Calculated properties

Q: What does DD-PBE0 on HSE06 geometries give for Ba on Hf's site next to interstitial F in monoclinic HfO2 in P21/c (charge 0, spin 1/2, about C1 symmetry, nucleus: O with 2 Hf at 2.08 to 2.23 Å, 1 O at 2.33 Å and 1 Ba at 2.43 Å, with the most spin) (remark: a lower, rearranged state exists)?
A: The isotropic ¹⁷O hyperfine constant A_iso is -49.2 MHz, the anisotropic part b of the ¹⁷O hyperfine interaction (A∥ = a_iso + 2b) is -111 MHz, the C_Q(¹⁷O) is -12.3 MHz and the spin density integrated over the atom's Voronoi cell is 0.712 electrons.

Q: What does r2SCAN on HSE06 geometries give for interstitial Mo in alpha-Al2O3 in R-3c (charge +2, spin 1, about S6 symmetry, nucleus: O with 4 Al at 1.89 to 2.13 Å and 1 Mo at 2.07 Å, 2.07 Å from the atom with the most spin, mean of 6 alike) (remark: in a test radical the isotropic part was over 25% off the all-electron value)?
A: The isotropic ¹⁷O hyperfine constant A_iso is -2.49 MHz and the anisotropic part b of the ¹⁷O hyperfine interaction (A∥ = a_iso + 2b) is -2.33 MHz.